PBEsol gives a 2D form of In3GaSe3S (biaxially strained in plane by +1.5%) a strain energy per atom of 3.213 meV atom⁻¹ and a mean normal membrane stress (tension positive) of 1.071 N/m.
PBEsol gives rhombohedral YInO3 (R3c) a harmonic mean of the directional hole effective masses of 2.042 m_0, a Voigt–Reuss–Hill shear modulus of 56.95 GPa, an E_Hill of 151.6 GPa, a single-crystal elastic constant C11 of 259.2 GPa, a single-crystal elastic constant C12 of 145.0 GPa and a single-crystal elastic constant C13 of 102.0 GPa.